Computed values

| Compound | Symmetry | System | Method | Remark | Result |
|---|---|---|---|---|---|
| hexagonal SiC (silicon carbide) | #186 | substitutional Zr on the Si site at the (4,2) single Shockley stacking fault on the (0001) plane, 6H, Zhdanov sequence towards the Si face, q = 0 | DFT (r2SCAN) | - | net atomic charge of Zr from Bader analysis, site nearest the fault plane 2.02 e; nearest-neighbor distance of Zr on the site nearest the fault plane 2.105 Å; Bader charge on Zr in the bulk-like region far from the fault 2.06 e; nearest-neighbor distance of Zr far from the fault 2.109 Å; relaxation volume at a bulk-like site far from the fault plane 10.8 Å3 |
| monoclinic ZrO2 | P21/c | Ge on Zr's site next to interstitial F, charge -3 | DFT (r2SCAN) | - | q_Bader(Zr) for one atom 2.9 Å from the defect center 2.68 e; average net Bader charge of 2 oxygen atoms at a distance of 3.2 Å from the defect centre -1.29 e; average net Bader charge of 2 oxygen atoms at a distance of 3.6 Å from the defect centre -1.34 e; average net Bader charge of 2 oxygen atoms at a distance of 3.8 Å from the defect centre -1.31 e; average net Bader charge of 2 zirconium atoms at a distance of 3.9 Å from the defect centre 2.66 e; q_Bader(O) for one atom 4.1 Å from the defect center -1.30 e |
| zircon (ZrSiO4) | - | Si-site vacancy, charge -4, atom: Zr with 8 O at 2.01 to 2.60 Å, 2.7 Å from the defect | DFT (r2SCAN) | - | ground-state partial charge on zirconium from Bader analysis 2.71 e; change in Zr Bader charge relative to the perfect crystal -0.04 e |
| one Zr atom on free-standing monolayer 1H-NbS2 with two S vacancies, one in each face and as close as they can be | - | where it lands | rev-vdW-DF2 | - | Bader charge on the Zr atom 1.19 e; Hirshfeld-partitioned spin magnetization on Zr 0.00 μ_B; N↑ − N↓ 0 μ_B; shortest Zr–S distance d_min 2.43 Å; shortest Zr–Nb distance d_min 2.80 Å |
| TiN(001)/m-ZrO2(010)/TiN(001) stack | - | Zr atom (bonded to 7 O at 2.06 to 2.61 Å; 5.3 Å into the monoclinic ZrO2(010) from the electrode's outer plane) in a stack | DFT (r2SCAN) | one small model of the interface; the stack has a lower, rebuilt form; the stack's own moments are left out | ground-state atoms-in-molecules (AIM) charge on Zr 2.68 e |
| bare Si(100), with buckled dimers (p(2×2)) | - | Zr atom (in Cl2Zr; bonded to 2 Cl, and to 3 Si of the surface) of reacted ZrCl4 (split into Cl2Zr (on Si) and 2 × Cl (on Si)), coverage 0.85 per nm² | r²SCAN on r²SCAN+rVV10 geometries | other products may be lower | initial-state Bader charge of Zr (no core hole) 1.88 e |
| α-cristobalite SiO2(101) with 4.9 single silanols per nm² | - | Zr atom (in C16H42N4Zr; bonded to 4 N, and to O of the surface) of reacted Zr(NEt2)4 (turned into C16H42N4Zr (with H2 from the slab, on O)), coverage 0.61 per nm² | r²SCAN on r²SCAN+rVV10 geometries | other products may be lower | initial-state Bader charge of Zr (no core hole) 2.42 e; q_Bader(Zr) with the core hole (hole charge included) 2.34 e; ΔN_Bader of the adsorbate (core-hole state minus ground state, overestimates charge transfer) 0.19 |
| gaseous zirconium tetrachloride (ZrCl4) | - | Zr atom (bonded to 4 Cl), isolated-molecule calculation | r²SCAN on r²SCAN+rVV10 geometries | - | initial-state Bader charge of Zr (no core hole) 2.33 e; q_Bader(Zr) with the core hole (hole charge included) 2.26 e |